[DFT-r2SCAN] Cu13 Mo1 S16 Si3 (P4̄3n): atomic volume = 17.4 Å3/atom
[r2SCAN+rVV10] Ni1 Te2 Y6 (P6̄2m): modulus of elasticity in shear = 37.8 GPa, E-modulus = 94.7 GPa, Poisson's ratio ν = 0.25, crystallographic density D_x = 5.91 g/cc, bulk modulus −V(∂P/∂V) = 63.5 GPa, A^U = 0.27
[r2SCAN+U] Rb3Y3NpO8 (R-3m): number of electrons in occupied 5f states per Np atom = 3.8, VBM-referenced center of mass of the occupied Np 5f partial DOS = -0.97 eV, number of electrons in occupied 2p states per O atom = 5.0, VBM-referenced center of mass of the occupied O 2p partial DOS = -3.05 eV
[r2SCAN+rVV10] FrNdSe2 (R-3m): effective mass of electrons = 0.48 m₀
[r2SCAN+SOC] Br2 F5 (P1̄): valence-band spin splitting = 0.00 meV, linear spin-splitting coefficient for holes = 0.00 eV Å, energy separation of the spin-split conduction bands = 0.00 meV, k-linear conduction-band spin-splitting coefficient = 0.00 eV Å
[DFT-r2SCAN] Pd1 Pt1 Sn1 (P6₃/mmc): mean Bader effective charge Q_B of Pd = -0.14 e, mean Bader effective charge Q_B of Pt = -0.86 e, mean Bader effective charge Q_B of Sn = 1.01 e
[DFT-r2SCAN] M-erbium orthotantalate: effective mass m_n* for electrons 9° away from the c axis = 1.1 m₀, electron effective mass at 9° from the normal to the bc plane = 1.9 m₀, electron effective mass along [010] = 2.3 m₀
[r2SCAN+rVV10] KAgSnBr6 (P-31c): Sn-site V_zz = -0.31 ×10²¹ V/m², EFG asymmetry parameter η at the Sn site = 0.00, Br-site V_zz = 36.7 ×10²¹ V/m², EFG asymmetry parameter η at the Br site = 0.36, magnitude of the Br quadrupole coupling constant = 274 MHz, highest NQR transition frequency for Br = 140 MHz
[r2SCAN+rVV10] MnTa2Se6 (C2/m): net spin moment = 0.41 Bohr magnetons per atom
[DFT-r2SCAN] Ag1 Cu1 Pd1 (C2/m): E_form = -0.04 eV per atom
[DFT-r2SCAN] Al1 Pt2 Sc2 (Immm): elastic tensor component C44 = 20.5 GPa, elastic tensor component C55 = 37.4 GPa, elastic tensor component C66 = 60.6 GPa
[r2SCAN+rVV10] Cd1 Na2 S4 Sn1 (I4̄): VBM-referenced center of mass of the occupied S 3p partial DOS = -1.52 eV
[r2SCAN+SOC] RbKSnCl4 (I4mm): valence-band spin splitting = 0.00 meV, linear spin-splitting coefficient for holes = 0.20 eV Å, energy separation of the spin-split conduction bands = 10 meV, k-linear conduction-band spin-splitting coefficient = 0.48 eV Å
[DFT-r2SCAN] Nb12ZnIn3 (Pmmm): unscreened plasma frequency = 3.11 eV, √⟨v_F²⟩ = 2.21 ×10⁵ m/s, ρλ = 12.5 ×10⁻¹⁶ Ω m², lowest free-carrier plasma energy = 2.94 eV, largest intraband plasma frequency = 3.20 eV, resistivity–mean free path product along the best axis = 11.9 ×10⁻¹⁶ Ω m²
[r2SCAN+rVV10] C38H30Ge2O2Pt (P-1): electron mass 12° off the a-axis = 11 m₀, electron effective mass along an axis tilted 16 degrees from [11̄0] = 33 m₀
[r2SCAN shifted to the HSE06 gap] K1 Li3 O4 Pb1 (P1̄): direct optical absorption onset E_onset at 1 μm⁻¹ = 3.16 eV, computed absorption onset relative to the band gap = 0.16 eV, direct optical absorption onset E_onset at 10 μm⁻¹ = 3.63 eV, α at 589 nm (direct transitions only) = 0.00 per μm, theoretical maximum power conversion efficiency of a 0.5 μm thick solar cell from direct absorption = 3.0 %
[DFT-r2SCAN] Co1 Ir3 V4 (I4/mmm): elastic tensor component C11 = 324 GPa, elastic tensor component C12 = 199 GPa, elastic tensor component C13 = 202 GPa, elastic tensor component C33 = 398 GPa, elastic tensor component C44 = 140 GPa, elastic tensor component C66 = 181 GPa
[DFT-r2SCAN] Sc6Ni2Cu (Immm): DOS at E_F = 1.11 per eV per atom
[r2SCAN+rVV10] Freon 31 (P2₁): ratio of bulk modulus to shear modulus = 1.67, v_l = 3.10 km s⁻¹, v_t = 1.79 km s⁻¹, average acoustic velocity = 1.99 km s⁻¹, Debye temperature (Θ_D) = 255 K, theoretical minimum κ_L = 0.69 W m⁻¹ K⁻¹
[DFT-r2SCAN] Bi1 La3 O2 (I4/mmm): number of electrons in occupied 6p states per Bi atom = 3.7, DOS-weighted average of E − E_F over occupied Bi 6p states = -2.79 eV, number of electrons in occupied 2p states per O atom = 4.7, DOS-weighted average of E − E_F over occupied O 2p states = -5.64 eV
[r2SCAN+U shifted to the HSE06 gap] elpasolite Cs₂NaCeBr₆: long-wavelength refractive index = 1.63, high-frequency dielectric constant = 2.64, n at 589 nm = 1.64, Abbe number V_d = 51, direct optical absorption onset E_onset at 1 μm⁻¹ = 6.11 eV, computed absorption onset relative to the band gap = 1.30 eV
[r2SCAN+U] tetragonal La2CoO4 (I4/mmm): number of electrons in occupied 5d states per La atom = 1.2, VBM-referenced center of mass of the occupied La 5d partial DOS = -3.69 eV, number of electrons in occupied 4f states per La atom = 0.2, VBM-referenced center of mass of the occupied La 4f partial DOS = -2.80 eV, number of electrons in occupied 3d states per Co atom = 7.2, VBM-referenced center of mass of the occupied Co 3d partial DOS = -2.62 eV
[DFT-r2SCAN] Fe2 Pt9 Ru1 (P4/mmm): E_form = -0.19 eV per atom
[DFT-r2SCAN] LuCoSi (Pnma): unscreened plasma frequency = 2.55 eV, √⟨v_F²⟩ = 2.62 ×10⁵ m/s, ρλ = 21.0 ×10⁻¹⁶ Ω m², lowest free-carrier plasma energy = 1.69 eV, largest intraband plasma frequency = 3.39 eV, resistivity–mean free path product along the best axis = 11.5 ×10⁻¹⁶ Ω m²
[DFT-r2SCAN] MgFe3B4 (Cmcm): number of electrons in occupied 3d states per Fe atom = 6.9, DOS-weighted average of E − E_F over occupied Fe 3d states = -2.45 eV, number of electrons in occupied 2p states per B atom = 2.6, DOS-weighted average of E − E_F over occupied B 2p states = -4.68 eV
[DFT-r2SCAN] Be4 K10 O9 (P1̄): density-of-states mass of conduction electrons = 0.47 m₀, conduction-band effective DOS at 300 K = 8.2e+18 per cm³, energy offset of the second conduction band from the first = 1.86 eV, m_h* = 21 m₀, hole DOS mass m_dh = 12 m₀, valence band effective density of states N_v at 300 K = 1.1e+21 per cm³
[DFT-r2SCAN] Au1 Ga3 Zr2 (Cm): unscreened plasma frequency = 3.14 eV, √⟨v_F²⟩ = 4.16 ×10⁵ m/s, ρλ = 21.4 ×10⁻¹⁶ Ω m², lowest free-carrier plasma energy = 2.84 eV, largest intraband plasma frequency = 3.66 eV, resistivity–mean free path product along the best axis = 16.6 ×10⁻¹⁶ Ω m²
[DFT-r2SCAN] scandium oxysulphide (Fddd): pressure derivative of the band gap = 10.0 meV/GPa, computed ∂E_g/∂(ln V) = -1.48 eV, computed a_V (lowest direct gap) = -1.48 eV, bulk modulus −V(∂P/∂V) = 148 GPa
[DFT-r2SCAN] Mg14 Nb1 Sb1 (Amm2): mean Bader effective charge Q_B of Mg = 0.52 e, mean Bader effective charge Q_B of Nb = -4.06 e, mean Bader effective charge Q_B of Sb = -2.37 e
[r2SCAN+rVV10] Ce3 Sb5 Ti1 (P6₃/mcm): logarithmic derivative of the magnetic moment with respect to volume = 0.95, bulk modulus −V(∂P/∂V) = 64.3 GPa
[DFT-r2SCAN] Al3 Mo1 Zr2 (R3̄m): magnetic moment on the zirconium atom = 0.12 Bohr magnetons, magnetic moment on the molybdenum atom = -0.04 Bohr magnetons
[DFT-r2SCAN] Ag1 Cu1 La4 (P4/mmm): number of electrons in occupied 5d states per La atom = 2.3, DOS-weighted average of E − E_F over occupied La 5d states = -1.27 eV, number of electrons in occupied 4f states per La atom = 0.1, DOS-weighted average of E − E_F over occupied La 4f states = -1.00 eV, number of electrons in occupied 3d states per Cu atom = 9.7, DOS-weighted average of E − E_F over occupied Cu 3d states = -2.97 eV